formula, symmetry, case, method, strain energy per atom [meV atom⁻¹], ⟨σ∥⟩ (tension positive) [GPa]
As2Se3 (arsenic(III) selenide), P-3m1, under biaxial strain of +2.4% in the (0001) plane, r2SCAN+D3(BJ), 10.36, 2.867